gaseous ZnEt2(NMe3), name: diethyl(trimethylamine)zinc | ωB97X-D3(BJ) | Hirshfeld charge on the Zn atom 0.41 e | Hirshfeld charge on each ethyl ligand -0.29 e | Hirshfeld charge on the trimethylamine ligand 0.18 e
the aqueous cleavage of the Zn-O bond of Zn(OH)(H2O)2-OIn(OH)2(H2O) (a cluster model of an oxide of In, Ga, Zn or Sn, such as IGZO or ITO) by oxalic acid, 3 further explicit waters, etchant at 1 mol/L, a path on which the metal first binds the new group | LC-ωPBE-D3(BJ)/SMD//B3LYP-D4 (remark: this method missed its lab check; rough, as its top isn't a saddle; the metal has fewer neighbors than in many solids, so may react far more easily than its film; the metal may hold too few waters; ωB97M-V's barriers on metals are below measured ones; forms with a further bridge, which can be much lower, were left out) | Gibbs energy barrier at 25 °C (largest rise from the reactants or any minimum reached first) 36.5 kJ/mol | log10 of the Eyring rate per bond in s⁻¹ (25 °C, 1 mol/L of etchant) 6.4
Ta (space group P4₂/mnm), substitutional Co, the lowest of the inequivalent sites | RPBE on r2SCAN geometries | magnetic moment of Co 0.0 μB
reaction Co(cyclo[C(CHCH3)CHCHCHCH])(EtCp)* → Co(EtCp)* + cyclo[C(CHCH3)CHCHCHCH]* on Si-terminated CoSi2(111) | harmonic transition-state theory on rev-vdW-DF2 (remark: this method missed its lab check on barriers; the saddle is mainly another motion than the bond's breaking) | log10 of the forward rate constant in s⁻¹ (200 °C) -5.8 | log10 of the forward rate constant in s⁻¹ (300 °C) -2.5 | log10 of the forward rate constant in s⁻¹ (400 °C) -0.1 | log10 of the backward rate constant in s⁻¹ (300 °C, per site at unit coverages) -15.6
4H-SiC, Cu at the Si position, on the hexagonal site of Si, net spin 2 μB at charge +1 and 3 μB at charge 0 | HSE06 hybrid DFT (remark: the spin is unsure; such barriers missed their lab check, and real ones can be far lower) | classical capture barrier from the configuration-coordinate curves (hole capture at charge 0) 0.02 eV | Marcus capture barrier (hole capture at charge 0) 0.02 eV
Al₀.₆₇Sc₀.₃₃N in the flat-layer P6_3/mmc-type hexagonal structure (planarity imposed), 8.33% of cation sites occupied by Y, clamped to the wurtzite phase's (0001) plane at -1% biaxial strain, one quasi-random Al28Sc16Y4N48 cell | HSE06 on r2SCAN+rVV10 geometries (remark: not checked against measurements) | energy relative to the wurtzite film 284.2 meV per formula unit
ordered Hf₀.₅Zr₀.₅O₂ (space group Pc), W at the Hf position, net spin 1 μB at charge -5 and 0 μB at charge -6 | HISS (remark: one charge is never the lowest (negative U); the same atoms are lower as another defect; an unsure charge correction) | mass-weighted displacement ΔQ between the charge states (-5/-6) 5.57 amu^½ Å | largest displacement of an atom between the charge states (-5/-6) 0.38 Å
acetylacetone (enol) adsorbed on β-Si3N4(0001) with 6.0 OH and 6.0 NH per nm², coverage 0.67 per nm², intact | CCSD(T)-corrected RPA+rSE//r2SCAN+rVV10 (remark: not checked against measurements; the surface is metastable, as it has a lower form) | adsorption energy (negative if bound) -0.69 eV
bare (001) surface of the monoclinic polymorph of HfO₂, ordered monolayer of the carboxylic acid C11H5F17O2 (R-COOH → RCOO* + H*, R = 1H,1H,2H,2H-perfluorodecyl, H* on a surface anion) | optB88-vdW on rev-vdW-DF2 geometries (remark: not checked against measurements; a small difference, which magnifies errors; at one density or more, includes a rearrangement of the surface) | reaction energy per added molecule (on going from 1.90 to 2.53 per nm², negative if favourable) -3.2 eV | reaction energy per added molecule (on going from 2.53 to 3.79 per nm², negative if favourable) -3.3 eV
gaseous InMe(Me-amd), name: (N,N'-dimethylacetamidinato)(methyl)indium | ωB97M-V//ωB97X-D3(BJ) | In 5p share of the orbital emptied by vertical ionization 37 % | In 5s share of the orbital emptied by vertical ionization 30 % | C 2p share of the orbital emptied by vertical ionization 16 % | N 2p share of the orbital emptied by vertical ionization 6 % | share of the orbital emptied by vertical ionization that lies outside the free atoms' occupied shells 6 % | root-mean-square radius of the orbital emptied by vertical ionization 2.0 Å
Al-terminated Al₃Ta(110) with an adsorbed F atom | r2SCAN+rVV10//rev-vdW-DF2 (remark: the same calculation in rev-vdW-DF2 missed its lab check) | adsorption energy (negative if bound) -5.42 eV | formation energy (against HF(g) and H2(g)) -1.75 eV
Rh₂Si (rhodium silicide) (space group Pnma), Cl interstitial defect | r2SCAN + defect scattering theory (remark: not checked against measurements; a host atom left its site as it relaxed) | residual resistivity in the dilute limit (averaged over directions) 80.6 μΩ cm per at.% | residual resistivity in the dilute limit (along a) 83.5 μΩ cm per at.% | residual resistivity in the dilute limit (along b) 92.6 μΩ cm per at.% | residual resistivity in the dilute limit (along c) 65.7 μΩ cm per at.%
amorphous SiO2 with 4.1 OH per nm², reaction O-H* + HfCp2Cl2 → O-Hf(C5H5)2Cl* + HCl (HfCp2Cl2 = dichlorobis(cyclopentadienyl)hafnium) at a full inhibitor layer of (dimethylamino)trimethylsilane (bound by SiMe3(NMe2) + H* → SiC3H9* + C2H7N; 2.8 per nm²), less one molecule per cell,, 1.45 nm² cell, gas at 10 Pa | transition-state theory on ωB97M-V//r2SCAN+rVV10 (remark: not checked against measurements; one patch of a glass that a learned potential made; the slab has a lower form; with estimated vibrations) | Arrhenius activation energy of the reaction from the adsorbed state (250 °C) 1.43 eV | log10 of the rate constant of the reaction from the adsorbed state in s⁻¹ (250 °C) -2.1 | log10 of the reverse rate constant in s⁻¹ (250 °C) 11.6 | Arrhenius activation energy of desorption of the gaseous product (250 °C) 0.32 eV | log10 of the rate constant of desorption of the gaseous product in s⁻¹ (250 °C) 12.5 | log10 of the reaction probability per collision (250 °C) -11.3
S replacing Ti at the (131) twin boundary in C54-phase TiSi₂, one solute atom per 0.73 nm², with a the shortest axis and c the longest | r2SCAN meta-GGA (remark: not checked against measurements; the solute relaxes over 1 Å off that site) | segregation energy from a substitutional site in bulk TiSi2 (negative if bound) (most stable site) -0.79 eV
gas-phase protolysis Cu(acac)2 + HCl → Cu(acac)Cl + Hacac, Hacac: acetylacetone (enol), acac: acetylacetonate | PBE0-D3(BJ)//ωB97X-D3(BJ) (remark: the same calculation in ωB97M-V missed its lab check on transition metals' reaction enthalpies) | reaction enthalpy at 298 K 8.6 kJ/mol
clean Si(100)-p(2×2) with buckled dimers, B atom (in BF2; bonded to 2 F, and to Si of the surface) of reacted BF3 (split into BF2 (on Si) and F (on Si)), coverage 0.85 per nm² | r2SCAN on r2SCAN+rVV10 geometries (remark: other products may be lower; less sure, as electrons probably drifted into a level that the hole pulls down) | Bader charge of B (with the core hole, counting its charge) 0.93 e | adsorbate's gain of Bader electrons with the core hole (which overstates the charge transfer) 0.72
initially bare amorphous InGaZnO₄ slab with 3.4 O/nm² removed and 2 Cl added in place of each, reaction O(surface) + 2 HCl(g) → 2 Cl(surface) + H2O(g), 1.16 nm² cell | HSE06//r2SCAN+rVV10 (remark: not checked against measurements; a rebuilt layer, which a real surface needn't reach; one patch of a glass that a learned potential made) | mean reaction energy (from zero up to this coverage) -2.19 eV | mean reaction energy (from 1.7 per nm² up to this coverage) -1.72 eV
Ru (space group P63/mmc), Ag on Ru's site at the I2 stacking fault on (0001) | RPBE on r2SCAN geometries (remark: not checked against measurements; the reference site may not be converged) | segregation energy (on the site nearest the fault plane, negative if bound) -0.608 eV
the gas-phase dissociative ionization e⁻ + SiCl2(NH2) → SiCl(NH2)⁺ + Cl + 2 e⁻ | B2GP-PLYP-D3(BJ)//ωB97X-D3(BJ) (remark: not checked against measurements) | thermochemical threshold energy at 0 K 11.57 eV
the gas-phase dissociative ionization e⁻ + AlCl(OH2) → Al(OH2)⁺ + Cl + 2 e⁻ | CCSD(T)//ωB97X-D3(BJ) (remark: not checked against measurements) | thermochemical threshold energy at 0 K 10.22 eV
W, r2SCAN structure | r2SCAN+SOC + Boltzmann transport with a constant mean free path (remark: the same calculation in r2SCAN missed its lab check; the mean Hall coefficient's sign depends on the scattering that is assumed) | ordinary weak-field Hall coefficient at 295 K (negative if electron-like) 0.051 ×10⁻¹⁰ m³/C
Y_Hf–V_O pair at the 180° (010) DW in polar o-phase Hf₀.₅Zr₀.₅O₂ (Pca2_1), with the tetragonal pattern kept and the polar layers in register, cations ordered in planes that alternate along c, charge +1, defect at (0, 0, 0) and (-0.25, -0.25, 0.25) of the non-polar parent's cell, 3-fold O site, one defect per 53 Å² of wall, wall moving with oxygen staying in its cation tetrahedron | HSE06 on r2SCAN+rVV10 geometries (remark: not checked against measurements; the wall slides freely from some places; only estimated from the clean wall's barrier; uncorrected for its images' field, which can attract the wall) | highest overall climb for the wall to pass the defect (easier direction) 1.213 eV | highest overall climb for the wall to pass the defect (harder direction) 1.259 eV
the gas-phase dissociation WO2(OMe)2⁻ → WO(OMe)2 + O⁻ | ωB97M-V//ωB97X-D3(BJ) (remark: not checked against measurements) | dissociation energy at 0 K 6.24 eV
the gas-phase reaction W(NtBu)2(NMe2)2 + NH3 → W(NtBu)2(NH2)(NMe2) + HNMe2 | transition-state theory on PBE0-D3(BJ) (remark: not checked against measurements; the barrier from the reactants' complex may be much higher) | log10 of the rate per molecule in s⁻¹ under 100 Pa of the co-reactant (200 °C) -3.4 | log10 of the rate per molecule in s⁻¹ under 100 Pa of the co-reactant (300 °C) -2.5 | log10 of the rate per molecule in s⁻¹ under 100 Pa of the co-reactant (400 °C) -1.9